First-principles data

wurtzite GaN (space group P6_3mc, hexagonal), N-Si pair (N_i–Si_Ga), charge +1, spin 1/2, about Cs symmetry, nucleus: Ga with 4 N at 1.91 to 1.94 Å, 2.6 Å from the atom with the most spin by r2SCAN on HSE06 geometries (remark: the isotropic part lacks core polarization; in a test radical the isotropic part was over 25% off the all-electron value) -> A_iso(⁶⁹Ga) 122 MHz, dipolar hyperfine coupling T(⁶⁹Ga) (A∥ = A_iso + 2T) 17.0 MHz
β-Ga2O3, Mo replacing Ga (Mo_Ga), charge 0, spin 3/2, on the Ga site with 6 O at a mean 2.00 Å, about Cs symmetry, nucleus: Ga with 4 O at 1.82 to 1.86 Å, 3.4 Å from the atom with the most spin, mean of 2 alike by r2SCAN on HSE06 geometries (remark: the isotropic part lacks core polarization; in a test radical the isotropic part was over 25% off the all-electron value) -> A_iso(⁶⁹Ga) 22.9 MHz, dipolar hyperfine coupling T(⁶⁹Ga) (A∥ = A_iso + 2T) 0.92 MHz